DFT results

interstitial Zn near the a-Al2O3/a-InGa3Zn2O8 interface, 1.6 Å into the amorphous Al2O3 from interface 2, bonded to 4 O at charge +2
functional: DFT-HSE06
remark: one site in one model; shallow levels aren't counted
thermodynamically stable charge state for all Fermi levels in the gap of amorphous InGa3Zn2O8: 2 e

Al_Ga defect near the interface between amorphous HfO2 and the amorphous InGa3Zn2O8 beneath it, 0.6 Å into the amorphous InGa3Zn2O8 from interface 2, at a site bonded to 4 O
functional: DFT-HSE06
remark: one site in one model; shallow levels aren't counted
thermodynamically stable charge state for all Fermi levels in the gap of amorphous InGa3Zn2O8: 0.00 e